KCuSe [Cmcm, no. 63] was studied in r²SCAN+rVV10, where its energy of formation equals -0.74 eV/atom.